{"formula": "Zn₂MgSe₃", "sg": "Cc", "case": "substitutional Li impurity at the Mg site", "xc": "r²SCAN with HSE06 band edges", "remark": "further charges may be stable", "(0/-) charge transition level above the VBM [eV]": 0.50, "(0/-) charge transition level below the CBM [eV]": 2.28}
{"formula": "CBTS (BaCu₂SnS₄)", "sg": "P3₁21", "case": "substitutional Sb impurity at the Sn site", "xc": "HSE", "(+/0) charge transition level above the VBM [eV]": 0.93, "(+/0) charge transition level below the CBM [eV]": 0.67, "(0/-) charge transition level above the VBM [eV]": 1.03, "(0/-) charge transition level below the CBM [eV]": 0.57}